Computed values

Calculations on CdGa2SnAs4 (I-42m) with r2SCAN+rVV10 yield a net magnetization of 0.0 μB per atom.